Sr2PdZn3Sn4 (P-4m2) | r2SCAN meta-GGA | interband ε2 (0.5 eV) 54 | interband ε2 (0.75 eV) 35 | interband ε2 (1 eV) 31 | interband ε2 (1.25 eV) 15 | interband ε2 (1.5 eV) 10 | interband ε2 (2 eV) 16
YbIrSi (Pnma) | r2SCAN meta-GGA | interband ε2 (3 eV) 12 | interband ε2 (5 eV) 9.0